First-principles data

amorphous Al2O3 with 7.2 OH per nm², band of the O-H stretch of OH bonded to two Al (the 2nd highest in wavenumber of 3 such; one mode per cell), 1.1 nm² cell | r2SCAN+rVV10 (remark: such values missed their lab check in r2SCAN+rVV10; one small patch, and a learned potential made the glass) | harmonic frequency ω: 3735 cm-1 | anharmonic vibrational frequency in the Morse approximation: 3547 cm-1 | harmonic wavenumber after deuteration (H → D): 2717 cm-1
diamond cubic Si (Fd-3m), B on Si's site next to interstitial F, charge 0, C1 but nearly Cs symmetry, local vibrational mode: the 2nd highest of 4, shared by the defect's B and F | PBEsol at r2SCAN's lattice | harmonic wavenumber for a supercell of 64 lattice sites with single-k-point sampling: 628 cm-1
α-cristobalite SiO2(101) at a coverage of 4.9 NH2 nm⁻², band of the Si-N stretch of NH2 bonded to Si (mixed with the motion of the slab's own bonds; 3 modes per cell) at the reacting site before the step N-H* + Hf(NEtMe)4 → N-Hf(NEtMe)3* + HNEtMe, 1.6 nm² cell | rev-vdW-DF2 (remark: such values missed their lab check in r2SCAN+rVV10; one of several forms of this termination) | harmonic band position averaged over modes with intensities as weights: 864 cm-1
NH2/NH-terminated β-Si3N4(0001) (6.0 NH2 nm⁻², 6.0 NH nm⁻²), band of the N-H stretch of weakly hydrogen-bonded NH bonded to two Si (one mode per cell) at the reacting site after the step N-H* + SiH2I2 → N-SiH2I* + HI, 1.5 nm² cell | r2SCAN+rVV10 (remark: such values missed their lab check in r2SCAN+rVV10; the product may have lower forms) | harmonic frequency ω: 3471 cm-1 | harmonic wavenumber after deuteration (H → D): 2535 cm-1
4H-CSi (P63mc, hexagonal), interstitial oxygen atom neighboring an arsenic atom occupying a silicon lattice site, 4H polytype, charge +1, C1 symmetry, local vibrational mode: the only one, an asymmetric C-O-Si stretch | HSE06 at r2SCAN's lattice | harmonic frequency ω: 1354 cm-1
baddeleyite-type HfO2, carbon atom occupying an oxygen lattice site neighboring a carbon atom occupying an oxygen lattice site, charge +1, at a 3-fold site of O, C1 symmetry, local vibrational mode: the only one, mainly a stretch of C-C | PBEsol at r2SCAN's lattice (remark: its lab check passed, but had no case like this) | harmonic frequency ω: 1606 cm-1
Ge(100)-(2×1), with one SH and one H on each dimer, and every SH on the same side of the row, band of the torsion of SH bonded to Ge (one mode per cell), 1.3 nm² cell | DFT (PBEsol) | harmonic frequency ω: 350 cm-1
wurtzite GaN, nitrogen-on-gallium antisite defect, charge +1, C3v symmetry, local vibrational mode: the 3rd highest of 5, mostly of atoms other than the defect's N, in a phonon gap | DFT (r2SCAN) (remark: its lab check passed, but had no case like this) | harmonic frequency ω: 464 cm-1